DFT results

GeSi3 [Pm], -3% biaxial strain in the (001) plane; GFN1-xTB (tight binding); E_strain 23.29 meV atom⁻¹; avg. in-plane stress (+ = tension) -5.668 GPa
indium gallium arsenide In2GaAs3 [I-4m2, tetragonal], (001) in-plane biaxial strain of +2.4%; PET-OMat-S (machine-learned potential) (remark: without LO-TO splitting); highest-frequency Γ mode without LO–TO splitting 220 cm^-1
ZnTe (zinc telluride) [P6422, hexagonal]; PBEsol; E_form -0.27 eV atom⁻¹; vs observed: ZnTe (zincblende, F-43m): formation enthalpy = -120.5 kJ/mol (298 K)
tantalum vanadium nitride TaVN2 [P-6m2, hexagonal], 100% unlike-species pairs, P-6m2 ordering; PBEsol; density of states within about 0.4 eV of the Fermi energy 0.571 states/eV per atom; energy relative to the ordered P3m1 structure -5.151 meV atom⁻¹